compound  space group  case  theory  result  lab value
WSeS  C2/m  -  PBE+D3(BJ)  unit-cell parameter a 25.64 Å; b-axis length 3.216 Å; cell length c 5.557 Å  -
3R-NbS2  -  -  PBE+D3(BJ)  unit-cell parameter a 3.299 Å; cell length c 17.64 Å; density 4.703 g/cm^3; mean nearest-neighbour distance 2.465 Å; avg. interlayer spacing 5.882 Å  a = 3.33, c = 17.81 Å (rhombohedral), density 4.4 g/cm³ (rhombohedral, 298 K)
hexagonal MnSb  P63/mmc, No. 194  -  DFT (PBEsol)  unit-cell parameter a 4.008 Å; cell length c 5.490 Å; density 7.683 g/cm^3; mean nearest-neighbour distance 2.690 Å; shortest nearest-neighbor distance 2.690 Å  a = 4.12, c = 5.784 Å (NiAs type), density 6.9 g/cm³
FeSi-type RuSi  P213  -  DFT (PBEsol)  unit-cell parameter a 4.688 Å; density 8.325 g/cm^3; mean nearest-neighbour distance 2.378 Å; shortest nearest-neighbor distance 2.378 Å  a = 4.703 Å (FeSi type), density 8.25 g/cm³ (FeSi type)
cubic Co7Hf4Ge6  Im-3m, No. 229  point defect Ti_{Hf}, 12.5% Ti  DFT (PBEsol)  unit-cell parameter a 7.737 Å; average distance from the dopant site to its 12 nearest neighbors 2.725 Å; atomic volume change ΔΩ/Ω0 -0.856 %  -
cubic Hg2Cs  Fd-3m, No. 227  point defect K_{Cs}, 1 in 8  DFT (r2SCAN)  unit-cell parameter a 9.472 Å; average distance from the dopant site to its 16 nearest neighbors 3.889 Å; atomic volume change ΔΩ/Ω0 -1.859 %  -
Ta2Nb2C3  R3m  Mo substituting for Nb (3-fold site), 1 in 8  DFT (PBEsol)  unit-cell parameter a 3.103 Å; cell length c 30.44 Å; average distance from the dopant site to its 3 nearest neighbors 2.084 Å; atomic volume change ΔΩ/Ω0 -0.695 %  -
orthorhombic Al2TaTi  Pmmm, No. 47  point defect Mo_{Ta}, 1 in 8  DFT (PBEsol)  unit-cell parameter a 2.800 Å; b-axis length 4.081 Å; cell length c 5.581 Å; average distance from the dopant site to its 12 nearest neighbors 2.809 Å; atomic volume change ΔΩ/Ω0 -0.593 %  -
trigonal ordered Ge2.5Si0.5C  P3m1, No. 156  point defect As_{Ge} (next to 3 Ge and 1 Si), 1 in 20  DFT (PBEsol)  unit-cell parameter a 3.592 Å; cell length c 12.03 Å; average distance from the dopant site to its 4 nearest neighbors 2.388 Å; atomic volume change ΔΩ/Ω0 0.494 %  -
MgZn4S3Se2  R3m  -  DFT (PBE)  unit-cell parameter a 3.967 Å; cell length c 48.66 Å  -
monoclinic ordered In0.5Al0.5P0.75Sb0.25  Pm, No. 6  point defect Ge_{P} (site 2 of 3), 1 in 12  DFT (PBEsol)  unit-cell parameter a 5.868 Å; b-axis length 4.131 Å; cell length c 8.262 Å; average distance from the dopant site to its 4 nearest neighbors 2.508 Å; atomic volume change ΔΩ/Ω0 0.803 %  -
trigonal ordered ZnSe0.5Te0.5  P3m1, No. 156  -  DFT (PBE)  unit-cell parameter a 4.212 Å; cell length c 6.915 Å; density 5.273 g/cm^3; mean nearest-neighbour distance 2.536 Å; shortest nearest-neighbor distance 2.486 Å  -
monoclinic ordered Si2.5Ge1.5C  Cm, No. 8  -  DFT (PBEsol)  unit-cell parameter a 6.142 Å; b-axis length 3.548 Å; cell length c 15.24 Å  -
Au3PS3  R3c  -  DFT (PBEsol)  unit-cell parameter a 10.48 Å; cell length c 8.981 Å; density 8.373 g/cm^3; mean nearest-neighbour distance 2.235 Å; average distance from P to its 3 nearest neighbors 2.187 Å  -
rhombohedral ScCl3  R-3, No. 148  -  r²SCAN+D3(BJ)  unit-cell parameter a 6.350 Å; cell length c 17.55 Å; density 2.460 g/cm^3; mean nearest-neighbour distance 2.489 Å; avg. interlayer spacing 5.851 Å  a = 6.39, c = 17.82 Å (DO5), density 2.39 g/cm³ (rhombohedral, 298 K, X-ray density)
orthorhombic Al5GaAsP5  Pmm2, No. 25  -  DFT (PBE)  unit-cell parameter a 3.922 Å; b-axis length 11.77 Å; cell length c 5.534 Å  -
hexagonal ordered W0.5Mo0.5S2  P-6m2, No. 187  point defect P_{S} (next to 3 Mo), 25% P  PBE+D3(BJ)  unit-cell parameter a 3.141 Å; cell length c 11.91 Å; average distance from the dopant site to its 3 nearest neighbors 2.438 Å; atomic volume change ΔΩ/Ω0 -2.088 %  -
hexagonal CrMo2N3  P-6m2, No. 187  point defect Sb_{Mo}, 12.5% Sb  DFT (PBEsol)  unit-cell parameter a 2.825 Å; cell length c 8.340 Å; average distance from the dopant site to its 6 nearest neighbors 2.337 Å; atomic volume change ΔΩ/Ω0 3.637 %  -
trigonal NbTaC  P3m1, No. 156  -  DFT (PBEsol)  unit-cell parameter a 3.103 Å; cell length c 4.935 Å  -
trigonal ordered Cd0.5Hg0.5S0.5Se0.5  P3m1, No. 156  -  DFT-LDA  unit-cell parameter a 4.181 Å; cell length c 6.849 Å; density 6.790 g/cm^3; mean nearest-neighbour distance 2.540 Å; shortest nearest-neighbor distance 2.516 Å  -
rhombohedral Cd6SSe5  R3, No. 146  point defect In_{Cd} (site 1 of 4), 1 in 12  DFT (r2SCAN)  unit-cell parameter a 7.509 Å; cell length c 21.15 Å; average distance from the dopant site to its 4 nearest neighbors 2.672 Å; atomic volume change ΔΩ/Ω0 1.554 %  -
orthorhombic GaMn2CrN  Pmm2, No. 25  point defect Ti_{Cr} (site 2 of 2), 25% Ti  DFT-LDA  unit-cell parameter a 3.696 Å; b-axis length 3.717 Å; cell length c 7.563 Å; average distance from the dopant site to its 2 nearest neighbors 1.989 Å; atomic volume change ΔΩ/Ω0 1.771 %  -
HfZrTi2O8  I-4m2  -  DFT (PBEsol)  unit-cell parameter a 6.764 Å; cell length c 6.341 Å  -
orthorhombic ordered NbW0.5Mo0.5Se4  Pmm2, No. 25  point defect Br_{Se} (site 2 of 4), 1 in 16  r²SCAN+rVV10  unit-cell parameter a 3.382 Å; b-axis length 13.05 Å; cell length c 5.859 Å; average distance from the dopant site to its 3 nearest neighbors 2.691 Å; atomic volume change ΔΩ/Ω0 0.309 %  -